Computed values

* Ga6Se5S, two-dimensional structure: DFT-r2SCAN lattice parameter a 3.742 angstrom, b 19.44 angstrom, geometric thickness (center to center of the outermost atoms) 4.794 angstrom